Computed values

Compound; Symmetry; System; Theory; Remark; Result
Sr2CdBi2; Cmc21; -; GW (G0W0 from r²SCAN); -; calculated band gap 0.5 eV
Cs3CuF6; P-1; -; HSE06 hybrid DFT; -; "cell length a 6.550 Å; cell length b 6.563 Å; lattice constant c 6.701 Å; density 4.579 g/cm3; ⟨dNN⟩ 2.232 Å; d_min(Cs–first shell) 2.857 Å"
PtGe; R-3m; -; DFT (PBEsol); -; "phonon-limited basal-plane resistivity at 300 K 7.837 uOhm cm; phonon resistivity ρph parallel to c at T = 300 K 10.58 uOhm cm; EPC constant λ 0.461; 300 K electron mean free path 11.50 nm"
LaMnGa; P4/nmm; -; SevenNet-0 (machine-learned potential); "not the ground state; without LO-TO splitting"; maximum zone-center phonon frequency (no LO-TO splitting) 183 1/cm
L21 TaCo2Al; -; -; r²SCAN+rVV10; -; atomic volume 13 A^3/atom
Ni2Cd3; P-3m1; on the lattice of Pd2Cd3; DFT (PBEsol); -; lowest optical-branch frequency at the BZ center (negative for an imaginary mode) 71.07 1/cm
Ta3W2; I4/mmm; -; revTPSS; doubtful: it includes the strain energy of another functional's geometry; formation energy per atom -0.1 eV atom⁻¹
AgInGa4S4Se4; P-42m; shear strain of +1.5% between the [110] and [001] directions; HSE06 hybrid DFT; -; lowest optical-branch frequency at the BZ center (negative for an imaginary mode) 41.03 1/cm
CoAgCu3; R3m; -; r2SCAN meta-GGA; -; formation energy per atom 0.2 eV atom⁻¹
MgZr3O; Pm-3m; -; HSE06 hybrid DFT; without LO-TO splitting; maximum zone-center phonon frequency (no LO-TO splitting) 462 1/cm
Lu2MnCo2; Immm; -; DFT (PBEsol); -; lowest optical-branch frequency at the BZ center (negative for an imaginary mode) 104.6 1/cm
In2GaP3; I-4m2; -0.75% biaxial strain in the (001) plane; r2SCAN meta-GGA; without LO-TO splitting; maximum zone-center phonon frequency (no LO-TO splitting) 353 1/cm
MgTiTa; P4/nmm; -; MACE-MPA-0 (machine-learned potential); without LO-TO splitting; maximum zone-center phonon frequency (no LO-TO splitting) 219 1/cm
Fr3ScF6; I4/m; in the Fr3LuF6 lattice; DFT (PBEsol); without LO-TO splitting; maximum zone-center phonon frequency (no LO-TO splitting) 464 1/cm
IO2F; Cc; (010)-plane biaxial strain: +3%; r²SCAN+D3(BJ); doubtful: it relaxed to a cell whose proportions differ from the given one's by over 8%; "elastic strain energy 3.225 meV/atom; mean biaxial stress (tension positive) 1.039 GPa"
CsNaAsH; P3m1; -; DFT (PBEsol); -; formation energy per atom -0.4 eV atom⁻¹